Calculated properties

Formula & Case & Functional & Remark & d$_{NN}$ of Pd [angstrom] \\
\hline
an extra Pd atom in amorphous InGaZnO4 & charge +2, mean over cells' lowest sites & DFT (r2SCAN) & this method missed its lab check; a learned potential made the glass & 2.00 \\